DFT results

Q: What does r2SCAN give for CuGa2Ir2MnTi2 (P-4m2)?
A: The mean Bader charge (Ti) is 1.43 e, the mean Bader charge (Mn) is 0.40 e, the mean Bader charge (Ir) is -1.74 e, the mean Bader charge (Cu) is -0.18 e and the mean Bader charge (Ga) is 0.20 e.

Task: estimate the r²SCAN+rVV10 result for AuS2Se3Sn6 (C2/m).
Answer: mean Bader charge (Au) -0.92 e, mean Bader charge (Sn) 0.93 e, mean Bader charge (Se) -0.86 e and mean Bader charge (S) -1.04 e

Q: What does r²SCAN+U give for Cl6CoMnTl2 (P-1)?
A: The mean Bader charge (Tl) is 0.80 e, the mean Bader charge (Co) is 1.29 e, the mean Bader charge (Mn) is 1.48 e and the mean Bader charge (Cl) is -0.73 e.

Q: What does r2SCAN give for AgCaSr2 (Pnma)?
A: The mean Bader charge (Sr) is 1.05 e, the mean Bader charge (Ca) is 0.50 e and the mean Bader charge (Ag) is -2.60 e.

Task: estimate the r2SCAN result for ordered BeGe0.5Si0.5N2 (I-4).
Answer: mean Bader charge (Be) 1.73 e, mean Bader charge (Ge) 2.07 e, mean Bader charge (Si) 3.16 e and mean Bader charge (N) -2.17 e

Q: What does r²SCAN+rVV10 give for LaSbZr (I4/mmm)?
A: The mean Bader charge (La) is 1.17 e, the mean Bader charge (Zr) is 0.63 e and the mean Bader charge (Sb) is -1.80 e.

Q: What does r2SCAN give for Sc6Te2W (P-62m)?
A: The mean Bader charge (Sc) is 1.27 e, the mean Bader charge (W) is -4.03 e and the mean Bader charge (Te) is -1.81 e.

Q: What does r2SCAN give for RbLiHfF6 (P-31c)?
A: The mean Bader charge (Rb) is 0.94 e, the mean Bader charge (Li) is 0.92 e, the mean Bader charge (Hf) is 2.89 e and the mean Bader charge (F) is -0.79 e.

Task: estimate the r2SCAN result for Eu3Ta2N6 (I4/mmm).
Answer: mean Bader charge (Eu) 1.71 e, mean Bader charge (Ta) 2.45 e and mean Bader charge (N) -1.67 e

Task: estimate the r²SCAN+rVV10 result for BCl12Y7 (R-3).
Answer: mean Bader charge (Y) 1.79 e, mean Bader charge (B) -2.76 e and mean Bader charge (Cl) -0.81 e

Task: estimate the r2SCAN result for Al2SeSi (I-42d).
Answer: mean Bader charge (Al) 1.96 e, mean Bader charge (Si) -2.33 e and mean Bader charge (Se) -1.59 e

Task: estimate the r2SCAN result for CrCoGe (Pnma).
Answer: mean Bader charge (Cr) 0.87 e, mean Bader charge (Co) -0.37 e and mean Bader charge (Ge) -0.50 e

Q: What does r2SCAN give for Rh2PtSn4 (C2/m)?
A: The mean Bader charge (Rh) is -0.74 e, the mean Bader charge (Pt) is -0.98 e and the mean Bader charge (Sn) is 0.62 e.

Q: What does r²SCAN+rVV10 give for Cd3Cl8K2 (C2/m)?
A: The mean Bader charge (K) is 0.87 e, the mean Bader charge (Cd) is 1.23 e and the mean Bader charge (Cl) is -0.68 e.

Q: What does r2SCAN give for filled skutterudite LaOs4P12?
A: The mean Bader charge (La) is 1.72 e, the mean Bader charge (Os) is 0.03 e and the mean Bader charge (P) is -0.15 e.

Q: What does r2SCAN give for Ba12PdAu6 (R-3)?
A: The mean Bader charge (Ba) is 1.04 e, the mean Bader charge (Pd) is -1.76 e and the mean Bader charge (Au) is -1.79 e.